{"compound": "amorphous oxide of Ga and Zn in the atomic ratio 1:1", "system": "Zn atom (bonded to 4 O; 2.89 Å from the defect) at interstitial H (charge -1; as a hydroxyl; nearest metals Ga at 2.3 Å, Zn at 2.4 Å, Zn at 2.6 Å, Zn at 2.7 Å and Zn at 2.9 Å)", "method": "r²SCAN", "remark": "not checked against measurements; a learned potential made the glass; metals trap two of the electrons; without the cell's charged background, about 0.2 eV higher per unit of positive charge; with the core hole its sign may differ", "initial-state Zn 1s core-level binding energy shift relative to the Zn average in the defect-free film [eV]": 0.27, "ΔEB(Zn 1s, initial state) with respect to the same site in the defect-free cell [eV]": 0.21}
{"compound": "amorphous In-Zn oxide (In:Zn = 1:2)", "system": "Zn atom (bonded to 4 O; 3.98 Å from the defect) at an O vacancy (charge +2; the missing O was bonded to 4 Zn; nearest metals Zn at 2.0 Å, Zn at 2.1 Å, Zn at 2.3 Å, Zn at 2.5 Å and Zn at 3.5 Å)", "method": "r²SCAN", "remark": "not checked against measurements; a learned potential made the glass; includes a lasting rearrangement of the glass; without the cell's charged background, about 0.2 eV higher per unit of positive charge; with the core hole its sign may differ", "initial-state Zn 1s core-level binding energy shift relative to the Zn average in the defect-free film [eV]": -0.26, "ΔEB(Zn 1s, initial state) with respect to the same site in the defect-free cell [eV]": -0.04}
{"compound": "amorphous oxide of Ga and Zn in the atomic ratio 1:2", "system": "Zn atom (with a share of the trapped electrons; neighbours O at 1.98, 2.04 and 2.23 Å; nearest metal Zn at 2.34 Å; 4.12 Å from the defect) at interstitial H (charge -1; as a hydroxyl; nearest metals Zn at 2.2 Å, Zn at 2.4 Å, Zn at 2.4 Å, Zn at 2.4 Å and Zn at 2.7 Å)", "method": "r²SCAN", "remark": "not checked against measurements; a learned potential made the glass; metals trap two of the electrons, and in HSE06 such forms are almost never as stable as charge +1; includes a lasting rearrangement of the glass; without the cell's charged background, about 0.2 eV higher per unit of positive charge; with the core hole its sign may differ", "initial-state Zn 1s core-level binding energy shift relative to the Zn average in the defect-free film [eV]": 0.26, "ΔEB(Zn 1s, initial state) with respect to the same site in the defect-free cell [eV]": 0.30}
{"compound": "amorphous oxide of In and Zn in the atomic ratio 1:5", "system": "Zn atom (bonded to 4 O; 2.57 Å from the defect) at interstitial H (charge +1; as a hydroxyl; nearest metals Zn at 2.4 Å, Zn at 2.4 Å, Zn at 2.6 Å, Zn at 2.6 Å and In at 2.7 Å)", "method": "r²SCAN", "remark": "not checked against measurements; a learned potential made the glass; without the cell's charged background, about 0.2 eV higher per unit of positive charge; with the core hole its sign may differ", "initial-state Zn 1s core-level binding energy shift relative to the Zn average in the defect-free film [eV]": 0.21, "ΔEB(Zn 1s, initial state) with respect to the same site in the defect-free cell [eV]": 0.10}